- zinc-blende BePo (space group F-43m), (110) surface: r2SCAN specific surface energy 0.35 J/m²
- Sc3CuN (space group Imma), (100) surface: r2SCAN specific surface energy 1.68 J/m²
- ZrWSi (space group Pnma, #62), (210) surface: r2SCAN specific surface energy 2.30 J/m²
- diniobium carbide (space group Fd-3m, #227), (210) surface: r2SCAN specific surface energy 2.77 J/m²
- Cd2Ti3O8 (space group C2/m, #12), (100) surface: r2SCAN specific surface energy 0.87 J/m²
- Y3ZrO6 (space group R-3, #148), (0001) surface: r2SCAN+rVV10 (remark: may be polar) specific surface energy 1.27 J/m²
- ScGe (space group Cmcm), (101) surface: PBEsol specific surface energy 1.22 J/m²
- Y3GaC (space group Pm-3m, #221), (100) surface: r2SCAN+rVV10 specific surface energy 1.34 J/m²
- Sr2La2MgTi3O12 (space group P1), (111) surface: r2SCAN specific surface energy 1.33 J/m²
- Sr24Hf5SnO36 (space group P-3, #147), (01-11) surface: r2SCAN specific surface energy 1.04 J/m²
- Ca2Zn15Ga2 (space group R-3m, #166), (21-31) surface: r2SCAN specific surface energy 1.01 J/m²
- alpha-copper(II) iodate, (011) surface: r2SCAN+U specific surface energy 0.45 J/m²